Computed values

LAK gives Sr2NbSbO7 (Cm) (remark: doubtful: it includes the strain energy of another functional's geometry) an enthalpy of mixing ΔH_mix from the Cmc21 end members Sr2Nb2O7 and Sr2Sb2O7 of -12.62 meV/atom.
LAK gives Sr4NbSb3O14 (Cm) (remark: doubtful: it includes the strain energy of another functional's geometry) an enthalpy of mixing ΔH_mix from the Cmc21 end members Sr2Nb2O7 and Sr2Sb2O7 of -6.321 meV/atom.